First-principles data

Au (gold) [Im-3m, no. 229], Mn_Au defect, on 1 of 32 sublattice sites / DFT (PBEsol) / DOS near E_F (about ±0.4 eV) 0.476 states/eV per atom
TiAs2 [Pnnm], (010) surface, 16.4 Å film / DFT (PBEsol) / surface energy per unit area 1.2 J m⁻²
HfC (hafnium carbide) [I4/mmm, no. 139], F_C defect, +1% (001) epitaxial strain, dopant fraction 1/16 / DFT (PBE) / DOS near E_F (about ±0.4 eV) 0.186 states/eV per atom
LaScO3 [P21/m] / DFT (PBE) / average distance between Sc and its 7 nearest neighbours 2.382 Å
ZrTi3Si4 [Pm, no. 6], W_Zr defect, on 1 of 4 sublattice sites / DFT-LDA / DOS near E_F (about ±0.4 eV) 0.407 states/eV per atom
TiNb4AlC2 [P-6m2], (11-20) surface, 6.1 Å film / vdW-DF-cx (remark: doubtful: it includes the strain energy of another functional's geometry) / surface energy per unit area 3.0 J m⁻²
Hf2ZrTiO8 [Pm, no. 6] / DFT (PBE) / length of lattice vector a 6.368 Å / lattice parameter b 3.971 Å / lattice constant c 9.518 Å
Sc4AlGaN6 [Cm, no. 8] / DFT (PBEsol) / cell volume per atom 12 Å3/atom